Q: What does GGA-PBEsol give for the (11-20) surface of 1H-CaAlSi (P-6m2) (10.5 Å film)?
A: The N(E) within ~0.2 eV of E$_{F}$ is 0.472 states/eV per atom.

Q: What does MACE-MPA-0 (machine-learned potential) give for LiGaSe2 (I-42d)?
A: The elastic modulus C$_{44}$ is 27.75 GPa, the Hill-averaged Poisson ratio is 0.264, the longitudinal wave velocity of the polycrystalline aggregate is 3.691 km s⁻¹, the aggregate shear-wave velocity V$_{S}$ is 2.089 km s⁻¹ and the Debye temperature (elastic) is 239.2 K.

Task: estimate the GGA-PBE result for silicon incorporated on the hafnium sublattice in NbHfO4 (P-4m2, tetragonal) (1 out of 4).
Answer: cell length a 3.526 Å, lattice parameter c 5.177 Å, average bond length at the dopant site (4 nearest neighbors) 1.695 Å and atomic volume change ΔΩ/Ω$_{0}$ -2.306 %

Task: estimate the r²SCAN result for hexagonal Zn$_{3}$CdTe$_{4}$ (P6$_{3}$mc) (remark: doubtful: it includes the strain energy of another functional's geometry).
Answer: mixing enthalpy with respect to P63mc CdTe and P63mc ZnTe 7.622 meV atom⁻¹

Q: What does PBE+D3(BJ) give for a free-standing 2D crystal of trigonal TiSSe (P-3m1) (1-layer-thick film)?
A: The average nearest-neighbor distance is 2.472 Å, the distance between the outermost atomic planes is 3.128 Å and the cell length a is 3.376 Å.

Task: estimate the GGA-PBE result for cubic Sn$_{3}$SiC$_{4}$ (P-43m).
Answer: density 6.095 g/cc, average nearest-neighbor distance 2.034 Å, cell length a 4.902 Å and average distance from C to its 4 nearest neighbors 2.127 Å

Q: What does GGA-PBE give for monoclinic ZrSiO$_{4}$ (P2)?
A: The E$_{f}$ is -2.96 eV/atom.
Experimentally, ZrSiO4 (zircon, I41/amd) has a formation enthalpy of -2033.4 kJ/mol.

Q: What does GGA-PBE give for a substitutional Ga impurity at the Ge site (GaGe) in monoclinic SnGe$_{2}$SiO$_{8}$ (C2) (1 out of 4)?
A: The net spin magnetization integrated over the cell is 1 μ_B and the largest on-site spin moment is 0.455 μ_B.

Q: What does PBE+D3(BJ) give for a (010)-oriented surface of PbCl2-type CaF$_{2}$ (t$_{film}$ = 3.6 Å)?
A: The ionization energy is 9.14 eV.
Experimentally, CaF2 (Fm-3m) has an ionisation energy of 11.96 eV (printed as work function, counted from valence band top).

Q: What does rev-vdW-DF2 give for a substitutional Cl impurity at the S site (ClS) (next to 3 Ge and 3 Sc) in trigonal Sc$_{2}$Ge$_{2}$S$_{5}$ (P-3m1) (1 out of 20) (remark: doubtful: the cells may differ in a second way, such as a distortion that only some of them made, so their differences needn't come from the stated change)?
A: The cell length a is 3.747 Å, the lattice parameter c is 15.56 Å, the average bond length at the dopant site (6 nearest neighbors) is 2.874 Å and the atomic volume change ΔΩ/Ω$_{0}$ is 1.714 %.

Task: estimate the GGA-PBE result for a substitutional Mn impurity at the Cu site (MnCu) in cubic CuAu$_{7}$ (Fm-3m) (1 out of 4).
Answer: cell length a 8.227 Å, average bond length at the dopant site (12 nearest neighbors) 2.919 Å and atomic volume change ΔΩ/Ω$_{0}$ 0.455 %

Task: estimate the GGA-PBE result for Ta substituting for Ti (site 1 of 2) in HfZrTi2O8 (Imm2) (1 in 6).
Answer: calculated largest eigenvalue gap in the neighborhood of the Fermi level 2.410 eV and calculated E$_{gap}$ (HOMO-LUMO) 0.000 eV

Q: What does AM05+U give for Al2ZrO5 (Cmcm)?
A: The directionally averaged hole effective mass (harmonic mean) is 1.159 m_0.

Task: estimate the optB88-vdW result for cubic Cs$_{4}$Sn$_{3}$PbI$_{12}$ (Im-3m) (remark: doubtful: the cell and its end members may not have kept one structure).
Answer: mixing enthalpy with respect to Pm-3m CsSnI$_{3}$ and Pm-3m CsPbI$_{3}$ 0.589 meV atom⁻¹

Task: estimate the PET-MAD-S 1.6 (machine-learned potential) result for trigonal TiTaNbC$_{3}$ (P3m1).
Answer: elastic modulus C$_{44}$ 199.9 GPa

Task: estimate the GGA-PBE result for a (010)-oriented surface of monoclinic YTaO$_{4}$ (P2$_{1}$/c) (t$_{film}$ = 7.4 Å).
Answer: CBM depth below vacuum 3.73 eV

Task: estimate the PBE+D3 result for neutral antisite Te on the Se sublattice (TeSe) in tetradymite-type Sb$_{2}$SeTe$_{2}$ (R-3m) (referenced to the elemental phases, 35 atoms per supercell, biaxial ε$_{∥}$ = +2% in (0001)) (remark: doubtful: it includes the strain energy of another functional's geometry).
Answer: ΔE$_{f}$ 0.56 eV

Task: estimate the GGA-PBEsol result for a neutral vacant O site (VO) (site 1 of 3) in rhombohedral MgZn$_{4}$O$_{5}$ (R-3m) (40-atom cell, μ$_{i}$ = μ$_{i}$(pure element)).
Answer: ΔE$_{f}$ 5.21 eV

Task: estimate the PET-OMat-S+D3(BJ) (machine-learned potential) result for tetragonal MgHgS$_{2}$ (P-4m2).
Answer: V/N 24.0 Å³/atom

Task: estimate the PBE0 result for monoclinic Mg$_{6}$Al$_{3}$BS$_{12}$ (Pm).
Answer: calculated bandgap energy 4.56 eV

Q: What does PET-OMAD-S (machine-learned potential) give for a (010)-oriented surface of orthorhombic In$_{2}$GaP$_{2}$As (Imm2) (t$_{film}$ = 8.3 Å)?
A: The surface energy σ is 0.67 J/m².

Task: estimate the r²SCAN result for neutral antisite Ge on the Si sublattice (GeSi) in tetragonal Ge$_{3}$Si (P-4m2) (Ge-rich case, periodic cell with 32 atoms) (remark: doubtful: it includes the strain energy of another functional's geometry).
Answer: ΔE$_{f}$ -0.02 eV

Task: estimate the r²SCAN result for a neutral Zn-on-As antisite in beta-BaZn2As2 (I4/mmm) (25-atom cell, from the pure elements) (remark: doubtful: it includes the strain energy of another functional's geometry).
Answer: ΔE$_{f}$ 2.64 eV

Task: estimate the GGA-PBEsol result for a (100)-oriented surface of orthorhombic LiP$_{5}$ (Pna2$_{1}$) (t$_{film}$ = 15.8 Å) (remark: doubtful: the cells may differ in a second way, such as a distortion that only some of them made, so their differences needn't come from the stated change).
Answer: calculated direct band gap 0.819 eV